Cu3Pd/Pd(111) at +0.8% strain, 90 °C by VASP (RPBE) → lowest exchange energy with the second layer -0.25 eV, CO adsorption energy -1.39 eV, M-CO stretch of atop CO 442 cm⁻¹, C-O stretch of atop CO 2052 cm⁻¹
Os(0001) with a lattice strain of +2% (400 °C, 10000 Pa) by our DFT code (PBE) → lowest exchange energy with the second layer 0.00 eV, barrier of O + H 1.63 eV, barrier of OH + H 0.86 eV, log10 of the cleaning time in seconds -1.05
Cu₃Pt on Ru(0001) with an interlayer of Re (T = 250 °C, strain = −1.7%) by VASP (RPBE) → lowest exchange energy with the second layer 1.84 eV, CO adsorption energy -1.59 eV, M-CO stretch of atop CO 466 cm⁻¹, C-O stretch of atop CO 2057 cm⁻¹
Pt/Ru(0001) (ε = +1.5%, T = 300 °C, p = 10000 Pa) by VASP (RPBE) → lowest exchange energy with the second layer 0.74 eV, barrier of O + H 0.96 eV, barrier of OH + H 0.62 eV, log10 of the cleaning time in seconds -3.33
Pt–Rh–Pt(111) by our DFT code (PBE) → lowest exchange energy with the second layer 0.31 eV, height of OH above the scaling line 0.18 eV, overpotential of oxygen reduction 0.712 V, overpotential of hydrogen evolution 0.22 V
Rh(111) surface under +1% strain by RPBE → lowest exchange energy with the second layer 0.00 eV, height of OH above the scaling line 0.02 eV
−1% strained Os₃Ag/Os(0001) surface at 1000 Pa and 300 °C by our DFT code (PBE) → lowest exchange energy with the second layer 2.06 eV, barrier of O + H 1.85 eV, barrier of OH + H 1.10 eV, log10 of the cleaning time in seconds 2.54
−2% strained Pt₃Pd/Ir(111) surface at 10000 Pa and 75 °C by our DFT code (PBE) → lowest exchange energy with the second layer 0.38 eV, barrier of O + H 0.86 eV, barrier of OH + H 0.30 eV, log10 of the cleaning time in seconds -0.73
Cu/Ir(111) (ε = +1%, T = 150 °C) by VASP (RPBE) → lowest exchange energy with the second layer 0.73 eV, M-CO stretch of atop CO 398 cm⁻¹, C-O stretch of atop CO 2052 cm⁻¹, desorption temperature 217 K, CO coverage 0.001 ML
layer of Pd₃Au on the (111) face of palladium (strain +0.5%, temperature 250 °C) by VASP (RPBE) → lowest exchange energy with the second layer 0.36 eV, CO adsorption energy -1.61 eV, M-CO stretch of atop CO 434 cm⁻¹, C-O stretch of atop CO 2066 cm⁻¹
Pt₃Au on Rh-covered Pd(111) by VASP (RPBE) → lowest exchange energy with the second layer 0.20 eV, overpotential of oxygen reduction 0.587 V, overpotential of hydrogen evolution 0.09 V, dissolution potential 1.35 V
Au/Cu/Pt(111) by our DFT code (PBE) → lowest exchange energy with the second layer 0.68 eV, height of OH above the scaling line 0.03 eV, overpotential of oxygen reduction 0.840 V, dissolution potential 1.69 V
−1.5% strained Pt₃Au/Pt(111) surface at 10000 Pa and 62 °C by VASP (RPBE) → lowest exchange energy with the second layer 0.38 eV, barrier of O + H 1.27 eV, barrier of OH + H 0.66 eV, log10 of the cleaning time in seconds 4.53
Cu(111), 400 °C, 100 Pa by VASP (RPBE) → lowest exchange energy with the second layer 0.00 eV, barrier of O + H 1.05 eV, log10 of the cleaning time in seconds -1.79
−1.5% strained Cu₃Re/Os(0001) surface at 10000 Pa and 25 °C by VASP (RPBE) → lowest exchange energy with the second layer -0.38 eV, barrier of O + H 1.40 eV, barrier of OH + H 1.32 eV, log10 of the cleaning time in seconds 9.72
layer of Pt₃Au on the (111) face of iridium (strain +1.5%, temperature 120 °C) by RPBE → lowest exchange energy with the second layer 0.84 eV
Rh/Ru(0001) (ε = +1.5%, T = 290 °C, p = 10000 Pa) by RPBE → lowest exchange energy with the second layer 0.45 eV, barrier of O + H 1.18 eV, barrier of OH + H 0.85 eV
layer of Pd₃Au on the (111) face of platinum (strain +2%, temperature 250 °C) by RPBE → lowest exchange energy with the second layer 0.06 eV, CO adsorption energy -1.50 eV